Computed values

An O atom (neighbours Zn at 1.87 Å (which has 4 O), In at 2.08 Å (5 O), In at 2.16 Å (6 O), Zn at 2.32 Å (4 O); 2.36 Å from the defect) at an O vacancy holding two H (charge +1; as two H on metals; the missing O was bonded to 2 In, 1 Ga and 1 Zn; nearest metals Ga at 2.1 Å, In at 2.2 Å, Zn at 2.3 Å, In at 2.5 Å and Zn at 3.2 Å) in amorphous InGaZnO4 was studied in r²SCAN (remark: a learned potential made the glass; the structure isn't a minimum in HSE06; this form is never the stable one in HSE06), where its one-third of the trace of the ¹⁷O hyperfine tensor equals -51.0 MHz, its ¹⁷O hyperfine tensor eigenvalue closest to zero equals -21.0 MHz, its intermediate-magnitude principal value of the ¹⁷O hyperfine tensor equals -21.0 MHz and its ¹⁷O hyperfine tensor eigenvalue of greatest magnitude equals -112 MHz.